The reaction Mo(CO)6 → MoC6O6(NH2)* (in which the surface's Si-N bond parts, with what it took from the surface in brackets) at a full inhibitor layer of HCOOH (bound by HCOOH + NH2* → CHO2* + NH3; 4.3 per nm²), less one molecule per cell, on amorphous Si<sub>3</sub>N<sub>4</sub> with surface densities of 4.3 NH<sub>2</sub> and 4.3 NH per nm² (surface cell area 1.16 nm², p = 10 Pa) was studied in transition-state theory on HSE06-D3(BJ)//r2SCAN+rVV10 (remark: not checked against measurements; an unconfirmed saddle; its edge-sharing tetrahedra may be unusually reactive; one patch of a glass that a learned potential made; the slab has a lower form; with estimated vibrations), where its lg(r<sub>net</sub> / s⁻¹) per site, competing pathways excluded, T = 150 °C equals -9.3, its lg(r<sub>net</sub> / s⁻¹) per site, competing pathways excluded, T = 250 °C equals -7.9 and its lg(r<sub>net</sub> / s⁻¹) per site, competing pathways excluded, T = 350 °C equals -7.1.
the seventh transition state in the aqueous cleavage of the Si-N bond of Si(NH2)2F-N(SiH3)2 (a cluster model of silicon nitride) by water (3 further explicit waters, in pure water, associative path; at this point: Si-N breaks) was studied in ωB97M-V/SMD//B3LYP-D4, where its Si-N Wiberg bond order (bond to the leaving group) equals 0.20, its IAO net charge q(Si) of the central atom equals 1.81 e and its q<sub>IAO</sub>(leaving N) equals -1.12 e.
The reaction H2(g) + Cl* → H* + HCl(g) (exchange with a surface group; the two bonds swap partners) at a surface Si atom on 4H-SiC(11-20), otherwise H-terminated (adjacent C-H group, surface supercell of 1.07 nm²) was studied in transition-state theory on rev-vdW-DF2//r2SCAN+rVV10 (remark: not checked against measurements), where its base-10 logarithm of the per-site rate (s⁻¹, per free site) of barrier crossing from the gas at 1 Torr and 1100 °C equals -4.0, its base-10 logarithm of the per-site rate (s⁻¹, per free site) of barrier crossing from the gas at 1 Torr and 1350 °C equals -2.7 and its base-10 logarithm of the per-site rate (s⁻¹, per free site) of barrier crossing from the gas at 1 Torr and 1600 °C equals -1.7.
W migration by the interstitial mechanism in theta-Al2O3 (space group C2/m) (path: the lowest for long-range travel along one line, charge +2) was studied in r2SCAN (remark: a rival form or path lies close; the supercell may bias an open shell's anisotropy; not checked against measurements), where its strain derivative of the migration barrier for biaxial strain in the (001) plane (tensile positive) equals 13 meV/% and its strain coefficient of the migration energy under uniaxial tension along [100] equals -73 meV/%.
polar orthorhombic Hf<sub>0.5</sub>Zr<sub>0.5</sub>O<sub>2</sub> (space group 29) with a cation-site C fraction of 3.12% (0 GPa, Zr<sub>16</sub>Hf<sub>15</sub>CO<sub>64</sub> quasirandom supercell, single configuration) was studied in r2SCAN+rVV10, where its cell volume per cation equals 33.55 Å3 and its mean polar off-site displacement of the anion sublattice from fluorite equals 0.275 angstrom.
Within r2SCAN, chlorine at a coherent Σ3 (111)[1-10] twin boundary in face-centered cubic copper (substituted for Cu, areal solute concentration 6.02 atoms/nm²) (remark: the solute's site lies off the boundary plane; the solute changed the boundary's structure; the solute may have parted the grains) is found to have a smallest distance between an chlorine atom and any copper atom of 2.28 angstrom, a Bader charge q<sub>B</sub> of the Cl impurity of -0.60 e and an expansion normal to the boundary relative to the clean boundary of 2.18 angstrom.
monolayer SnS2 on a polar monolayer of CuInP2Se6 (√3×√3 on 1×1 cells, rotated by 30°, the polar layer strained to fit, the polar layer's dipole towards SnS2, which lies on its side with the Cu) was studied in HSE06-D3(BJ) on r2SCAN+rVV10 geometries (remark: not checked against measurements), where its electrostatic potential difference (top vacuum minus bottom vacuum) equals 0.264 V.
the aqueous equilibrium [Mn(OH)2(H2O)4]⁺ ⇌ [Mn(OH)3(H2O)3] + H⁺ was studied in ωB97M-V/SMD//B3LYP-D4 with 12 explicit outer waters (remark: this method missed its lab check; the method's mean absolute error on like measurements is 1.6 log units), where its pKa value at 25 °C equals 5.7 and its Δ<sub>r</sub>G⦵(25 °C) equals 32.7 kJ mol⁻¹.
A surface Cl atom (bonded to In of the adsorbate; 2.6 Å above the adsorbate-free surface's top heavy atom) beside reacted InMe3 (split into C2H6ClIn (with Cl from the slab, with no bond to the surface) and CH3 (on Si)) on dimerized Si(100) (2×1) with a monolayer of Cl, one on each dimer atom (adsorbed at a surface density of 0.85 × 10¹⁴ per cm²) was studied in r2SCAN ΔSCF on r2SCAN+rVV10 geometries (remark: its lab check passed, but had no case like this; other products may be lower), where its Cl 2p3/2 XPS peak position on a binding-energy scale zeroed at the adsorbate-free surface's vacuum level and calibrated with one measured line equals 203.23 eV.
Within rev-vdW-DF2, the reaction MoOBr* → MoBr* + O* on Si-terminated tetragonal MoSi2(112) precovered with 12.1 O per nm² (1.24 nm² cell) (remark: the layer has a lower arrangement that the search missed; the barrier may be too high, as the path starts above the reactants' lowest state; the surface itself rearranges; the layer rearranges into a higher form than its reference, and a lower one may exist; may include a further rebuilding of the surface) is found to have a d<sub>TS</sub>(Mo-O), breaking bond of 2.72 angstrom, a transition-state imaginary-mode wavenumber with immobile slab atoms, sign dropped of 69 cm-1, a net Bader charge on the adsorbate in the activated complex of -1.25 e and a ΔE<sub>ZPE</sub>‡ for the forward reaction of -0.03 eV.
the reaction NbF5* + H* → NbF4* + HF* on Si-terminated NbSi2(10-12) was studied in harmonic transition-state theory on rev-vdW-DF2 (remark: this method missed its lab check on barriers; the saddle is only one stage's, and another may be higher; the barrier may be too low, as DFT didn't follow the whole path; DFT didn't follow the whole path), where its log10 of the forward rate constant in s⁻¹ at 200 °C, per site at unit coverages equals -5.8, its log10 of the forward rate constant in s⁻¹ at 300 °C, per site at unit coverages equals -2.3, its log10 of the forward rate constant in s⁻¹ at 400 °C, per site at unit coverages equals 0.2 and its log10 of the reverse rate constant in s⁻¹ at 300 °C, per site at unit coverages equals 2.7.
Within PBE0-D3(BJ)//ωB97X-D3(BJ), the dissociative attachment process e + FeOF → O + FeF⁻ in the gas phase (remark: not checked against measurements; a ground state's spin is unsure) is found to have a reaction threshold energy from thermochemistry at 0 K of 2.97 eV.
H<sub>i</sub> migration in titanium disilicide (space group Fddd, No. 70) (rate-limiting transition state for 3D diffusion, H with 2 Si and 1 Ti neighbors) was studied in r2SCAN, where its vibrational quantum of H for the lower of two modes orthogonal to the reaction coordinate (rigid host) equals 154 meV and its higher H vibrational frequency ħω normal to the jump path in a rigid host lattice equals 209 meV.
Within CCSD(T)//PBE0-D3(BJ), the gas-phase reaction MoF → Mo + F is found to have a DH_298 (bond dissociation enthalpy) of 459.5 kJ mol⁻¹.
Within r2SCAN, Mn substituting for Ga at an intrinsic stacking fault (ISF) on (111) in gallium nitride (space group F-43m, No. 216) (q = -1) is found to have a net atomic charge of Mn from Bader analysis, site nearest the fault plane of 1.31 e, a shortest interatomic distance from Mn at the site adjacent to the fault plane (closest site) of 2.057 angstrom, a Bader charge of Mn far from the fault of 1.30 e and a nearest-neighbor distance of Mn far from the fault of 2.055 angstrom.
Ni-for-Mo substitution in a freestanding 2H-phase MoSe<sub>2</sub> monolayer was studied in r2SCAN+rVV10 (remark: such values missed their lab check), where its (-1/-2) charge transition level above the VBM equals 1.89 eV, its (-1/-2) charge transition level below the CBM equals -0.32 eV and its charge-state transition energy E(-1/-2) on the absolute vacuum scale equals -3.69 eV.